Relaxed structures from a DFT study of one N2 molecule in amorphous Y2Si2O7

They can include metastable forms, forms that only their symmetry keeps from distorting, and reference structures, such as a clean host or a free molecule. Many lattices were held, and may come from another functional. Learned potentials proposed many of the starting structures, and made any amorphous part.

A cell of the film with one added N2 (2 N, 70 O, 20 Si and 20 Y atoms), relaxed in r2SCAN+rVV10:
112
Lattice="11.2853 0.0111 -0.2338 0.0026 11.2191 -0.3618 -0.2313 -0.3634 11.5603" pbc="T T T"
O 8.786 10.049 -0.103
O 2.834 10.11 -0.113
Y 9.175 2.885 -0.02
O 11.216 9.214 0.014
Y 7.178 0.142 0.123
Y 8.43 6.421 0.189
Si 4.407 2.401 0.534
Y 1.521 3.032 0.737
O 5.271 1.073 1.044
O 10.452 6.112 1.052
O 8.286 4.419 1.284
Si 2.299 10.733 1.292
Y 5.818 7.965 1.406
O 1.385 0.839 1.475
O 8.483 1.394 1.456
O 10.781 3.333 1.511
Y 1.027 7.469 1.51
O 6.076 10.144 1.543
Y 10.509 0.133 1.631
O 6.351 5.922 1.715
O 3.741 7.227 1.699
O 3.562 2.896 1.819
O 8.16 7.974 1.763
Si 10.985 4.868 1.978
O 1.326 5.075 2.067
O 1.422 9.693 2.213
O 3.58 11.033 2.302
Si 5.133 0.118 2.411
Si 7.12 4.686 2.384
O 8.89 10.516 2.595
O 6.347 3.376 2.905
Si 8.851 8.947 2.867
O 10.422 8.4 3.08
Si 3.585 6.78 3.228
O 10.957 1.146 3.57
O 10.668 5.174 3.55
O 2.053 7.277 3.617
Y 7.991 1.258 3.666
O 5.665 0.828 3.751
Y 4.352 3.213 3.821
O 3.63 5.261 3.816
O 7.827 5.251 3.827
O 4.756 7.584 4.095
O 1.848 2.936 4.298
O 8.087 8.55 4.268
Y 1.098 9.274 4.366
Y 9.49 6.789 4.547
Y 1.451 5.246 4.616
Si 0.87 1.7 4.705
O 3.137 9.356 5.082
O 8.392 2.969 5.159
O 1.804 0.441 5.269
Si 7.783 4.46 5.286
O 8.396 0.182 5.547
Si 4.336 8.353 5.486
O 0.312 7.293 5.585
O 6.225 4.338 5.756
Y 4.092 0.097 5.875
O 4.784 2.219 5.879
O 5.492 9.4 5.95
O 0.075 2.129 6.181
O 8.61 5.475 6.252
Y 7.694 9.601 6.271
O 9.454 8.114 6.499
O 0.329 9.691 6.488
O 0.93 4.689 6.576
O 3.77 7.278 6.588
Si 11.104 8.214 6.614
Si 5.543 3.303 6.832
Y 8.874 1.67 6.942
Si 0.535 3.344 7.268
Y 1.12 0.424 7.544
O 6.798 2.615 7.739
O 3.183 0.038 7.768
O 10.353 3.468 7.847
O 4.524 4.04 7.765
O 7.31 0.159 7.961
O 1.634 2.606 8.198
Y 9.125 6.659 8.215
Si 3.572 7.326 8.221
O 10.289 0.712 8.314
O 0.062 7.603 8.307
O 7.436 8.152 8.393
O 2.894 8.718 8.7
Si 6.588 1.306 8.834
O 2.693 6.072 8.804
O 5.045 7.306 8.848
O 5.029 1.216 9.146
O 10.102 9.656 9.308
Y 3.6 3.079 9.416
Si 10.455 4.074 9.395
O 0.219 5.275 9.415
Si 6.216 8.235 9.488
Y 3.635 10.763 9.493
O 1.026 -0.292 9.733
Si 10.692 0.004 9.697
O 8.999 4.667 9.783
O 5.688 9.766 9.794
N 5.294 4.996 10.013
Si 1.71 5.585 10.029
Y 1.104 8.717 9.953
O 7.461 1.468 10.197
N 6.367 5.151 10.252
O 9.302 7.331 10.284
O 10.938 3.007 10.459
O 2.242 4.244 10.733
Si 9.624 8.846 10.674
O 3.008 1.472 11.046
O 1.519 6.831 11.034
O 6.521 7.571 10.953
O 10.222 0.62 11.093
O 5.05 3.028 11.261

A cell of the film with one added N2 (2 N, 70 O, 20 Si and 20 Y atoms), relaxed in r2SCAN+rVV10:
112
Lattice="11.2853 0.0111 -0.2338 0.0026 11.2191 -0.3618 -0.2313 -0.3634 11.5603" pbc="T T T"
O 8.716 10.043 -0.189
O 2.823 10.155 -0.166
Y 9.179 2.897 -0.053
O 11.173 9.267 -0.019
Y 7.167 0.189 0.063
Y 8.374 6.411 0.128
Si 4.467 2.572 0.462
Y 1.546 3.094 0.665
O 5.319 1.228 1.002
O 10.398 6.106 1.015
O 8.221 4.418 1.182
Si 2.288 10.8 1.225
O 1.383 0.907 1.38
O 8.492 1.398 1.421
Y 5.801 8.017 1.354
O 10.787 3.343 1.476
Y 0.941 7.514 1.472
O 6.06 10.243 1.505
Y 10.53 0.169 1.58
O 3.737 7.264 1.63
O 3.591 3.031 1.747
O 6.364 5.993 1.725
O 8.154 8.017 1.659
Si 10.988 4.881 1.929
O 1.319 5.121 1.988
O 1.405 9.774 2.156
Si 5.117 0.235 2.345
Si 7.101 4.707 2.323
O 8.944 10.509 2.543
O 3.563 -0.078 2.575
O 6.301 3.414 2.823
Si 8.874 8.934 2.784
O 10.442 8.368 2.973
Si 3.552 6.843 3.159
O 11.011 1.123 3.535
O 10.696 5.184 3.506
O 2.015 7.331 3.543
Y 7.96 1.196 3.597
O 5.609 0.916 3.724
O 7.892 5.205 3.744
Y 4.343 3.272 3.79
O 3.625 5.334 3.788
O 4.687 7.693 4.021
O 1.854 2.983 4.247
O 8.115 8.539 4.189
Y 1.063 9.341 4.306
Y 9.506 6.784 4.493
Y 1.453 5.298 4.583
Si 0.892 1.738 4.669
O 8.532 2.87 5.002
O 3.08 9.433 5.046
Si 7.936 4.355 5.166
O 1.837 0.503 5.252
Si 4.28 8.428 5.433
O 8.328 0.141 5.493
O 0.3 7.347 5.535
O 6.371 4.173 5.625
Y 4.079 0.168 5.846
O 4.682 2.317 5.934
O 5.439 9.481 5.896
O 0.084 2.159 6.139
O 8.804 5.335 6.128
N 6.276 6.829 6.172
Y 7.652 9.589 6.222
O 0.254 9.747 6.426
O 0.945 4.72 6.541
O 3.694 7.36 6.544
O 9.413 8.095 6.461
Si 11.068 8.256 6.563
Si 5.63 3.316 6.809
Y 8.922 1.629 6.853
N 6.64 6.328 7.097
Si 0.546 3.373 7.23
Y 1.138 0.453 7.514
O 6.88 2.539 7.636
O 3.191 0.062 7.751
O 10.359 3.468 7.807
O 4.813 4.18 7.841
O 7.354 0.105 7.967
O 1.669 2.644 8.139
Y 9.121 6.666 8.194
Si 3.539 7.378 8.186
O 10.303 0.732 8.268
O 0.053 7.651 8.254
O 7.463 8.262 8.476
O 2.876 8.765 8.686
Si 6.635 1.294 8.784
O 2.667 6.109 8.757
O 5.022 7.334 8.789
O 5.073 1.244 9.105
Y 3.669 3.181 9.345
Si 10.409 4.103 9.341
O 10.103 9.675 9.263
O 0.161 5.319 9.362
Si 6.19 8.223 9.5
Y 3.631 10.82 9.478
O 1.025 -0.254 9.705
Si 10.687 0.023 9.653
O 8.935 4.695 9.705
Y 1.086 8.754 9.922
O 5.631 9.729 9.879
Si 1.662 5.625 9.972
O 7.477 1.498 10.158
O 9.319 7.329 10.254
O 10.905 3.062 10.424
O 2.218 4.28 10.643
Si 9.59 8.864 10.618
O 6.459 7.397 10.89
O 10.201 0.638 11.041
O 3.079 1.577 10.989
O 1.46 6.858 10.991
O 5.039 3.253 11.156

A cell of the film with one added N2 (2 N, 70 O, 20 Si and 20 Y atoms), relaxed in r2SCAN+rVV10:
112
Lattice="11.2853 0.0111 -0.2338 0.0026 11.2191 -0.3618 -0.2313 -0.3634 11.5603" pbc="T T T"
Y 7.32 0.099 -0.065
O 2.845 10.138 -0.145
Y 9.129 2.877 -0.018
O 8.703 9.829 -0.044
O 11.196 9.26 0.059
Y 8.437 6.332 0.204
Si 4.441 2.579 0.268
O 5.315 1.187 0.595
Y 1.537 3.011 0.717
O 10.447 6.067 1.11
O 5.974 10.262 1.146
Si 2.288 10.786 1.233
O 1.29 0.816 1.326
O 8.312 4.375 1.334
Y 5.922 8.022 1.264
O 8.461 1.351 1.451
O 10.786 3.282 1.515
Y 10.479 0.11 1.646
O 3.663 2.948 1.638
Y 0.945 7.489 1.626
O 6.46 5.981 1.667
O 8.204 7.964 1.806
O 3.967 7.333 1.876
Si 5.125 0.309 2.015
Si 10.999 4.813 2.01
O 1.334 5.041 2.096
O 1.563 9.705 2.219
O 3.592 0.085 2.439
Si 7.159 4.76 2.417
O 8.893 10.508 2.631
O 6.341 3.501 2.938
Si 8.938 8.93 2.889
O 10.531 8.411 3.023
O 5.727 1.083 3.272
Si 3.686 6.772 3.344
N 5.97 9.352 3.468
Y 7.896 1.286 3.604
O 10.715 5.12 3.588
O 2.123 7.279 3.642
Y 4.346 3.099 3.719
O 3.653 5.192 3.769
O 7.9 5.313 3.837
O -0.019 0.825 3.86
N 5.714 10.184 4.165
O 1.907 2.89 4.301
O 8.264 8.534 4.342
Y 1.236 9.369 4.397
O 4.733 7.399 4.457
Y 1.518 5.224 4.607
Y 9.601 6.771 4.588
Si 1.02 1.617 4.787
O 8.447 2.966 5.084
O 3.249 9.387 5.233
Si 7.858 4.465 5.265
O 8.175 0.155 5.514
O 2.009 0.501 5.513
O 0.399 7.336 5.57
O 6.309 4.353 5.734
O 4.892 2.156 5.825
Si 4.271 8.243 5.769
O 0.053 2.099 6.149
O 8.716 5.438 6.252
Y 4.186 0.067 6.395
O 5.463 9.141 6.432
Y 7.708 9.5 6.383
O 0.824 4.701 6.547
O 0.349 9.723 6.483
O 9.549 8.079 6.565
Y 8.849 1.614 6.847
Si 5.604 3.303 6.761
O 3.488 7.202 6.759
Si -0.086 8.214 6.853
Si 0.467 3.339 7.221
Y 1.049 0.427 7.692
O 6.863 2.603 7.658
O 4.591 4.067 7.683
O 10.307 3.422 7.849
O 7.335 0.117 8.016
O 2.996 -0.225 8.054
O 1.595 2.633 8.143
Y 9.271 6.593 8.224
O 10.158 0.605 8.281
O 0.224 7.605 8.301
Si 3.559 7.175 8.391
O 7.516 7.991 8.353
O 4.976 1.176 8.812
Si 6.572 1.339 8.757
O 5.107 7.061 8.791
O 2.697 5.892 8.97
O 3.012 8.56 9.011
Y 3.51 3.25 9.285
O 9.969 9.532 9.304
Si 10.399 3.966 9.421
Si 6.267 8.024 9.412
O 0.102 5.242 9.474
O 0.832 10.908 9.48
Y 3.766 10.698 9.648
Si 10.494 -0.099 9.689
O 5.777 9.57 9.748
O 8.939 4.517 9.883
Y 1.107 8.735 10.014
Si 1.586 5.553 10.143
O 7.312 1.57 10.176
O 9.418 7.202 10.326
O 10.909 2.857 10.432
Si 9.607 8.738 10.717
O 2.101 4.195 10.802
O 6.594 7.281 10.835
O 3.014 1.573 10.862
O 9.875 0.489 11.042
O 4.966 3.301 10.972
O 1.419 6.813 11.121
